r²SCAN run on AlTiN2 (I41/amd, no. 141), Br bound to the Ti vacancy, Br next to 6 N, 3 Ti and 1 Al, with one Al shifted from its own site onto an Ti site finished: partial charge on bromine from Bader analysis = -0.36 e, bromine atomic volume V from Bader partitioning = 15.2 Å^3
r2SCAN on r2SCAN+rVV10 geometries run on O(2×2)/Ru(0001) surface with hcp-site O at 1/4 ML coverage, Br atom (bonded to Ti, and to 2 Ru of the surface; Br-Ti 2.86 Å, Br-surface Ru 2.61 to 2.62 Å) of intact adsorbed TiBr4, adsorbed at an areal density of 0.99/nm² (remark: partly dissociated, with a bond stretched by over 18%; at best metastable, as a reacted form is lower; a bond of the surface opens) finished: net Bader charge of the bromine atom in the ground state = -0.36 e, final-state partial charge on Br from Bader analysis, including the charge of the core hole = 0.05 e, screening electrons gained by the adsorbate with the core hole (Bader count, which overstates charge transfer) = 0.69
r2SCAN on r2SCAN+rVV10 geometries run on (101) surface of α-cristobalite SiO2 with a single-silanol density of 4.9 nm⁻², Br atom (in BrHOSb; bonded to Sb) of the adsorbed product of the step O-SbBr2* + H2O → O-SbBr(OH)* + HBr (earlier: SbBr3 binds at O-H and loses Br as HBr), adsorbed at an areal density of 0.61/nm² (remark: the product may have lower forms) finished: net Bader charge of the bromine atom in the ground state = -0.52 e
r2SCAN on r2SCAN+rVV10 geometries run on zinc-blende ZnS(110) at 1 ML H2S (one per top Zn), a third of it split into SH and H, Br atom (bonded to Zn of the surface; accepting 2 H bonds from S) of reacted HBr (split into Br (on Zn) and H (on S)), adsorbed at an areal density of 0.82/nm² (remark: the surface is metastable, as it has a lower form; other products may be lower) finished: net Bader charge of the bromine atom in the ground state = -0.60 e, final-state partial charge on Br from Bader analysis, including the charge of the core hole = 0.07 e, screening electrons gained by the adsorbate with the core hole (Bader count, which overstates charge transfer) = 0.33